Computed values

r²SCAN run on Cs3KZn2Sn2 (Pm) finished: conduction-band effective mass = 1.10 mₑ
r²SCAN run on Pt5SiTl (P4/mmm) finished: formation energy from the elements = -0.38 eV/atom
r²SCAN run on Mn7Ru6 (C2) finished: average partial charge on manganese by Bader partitioning = 0.34 e, average partial charge on ruthenium by Bader partitioning = -0.40 e
r²SCAN run on Cu7Hf2 (C2/m) finished: 400–700 nm absorption cross section per volume of a sphere in water in the small-particle limit = 17 μm²/μm³, 700–1350 nm absorption cross section per volume of a sphere in water in the small-particle limit = 4.4 μm²/μm³